{"compound": "Pd8Al2Sb", "space_group": "Imm2", "method": "r2SCAN meta-GGA", "mean atomic volume [A^3/atom]": 16}